| Crystal | System | Method | Rhenium–germanium distance for the 4 closest germanium neighbors [angstrom] | Spring constant along the Re–Ge axis for each of the 4 nearest Ge atoms [eV/Å²] |
|---|---|---|---|---|
| zinc-blende Ge₀.₅Si₀.₅ | Re dopant on a Si site (Re(Si)), ordered model, charge -1 | r2SCAN meta-GGA | 2.39 | 12.0 |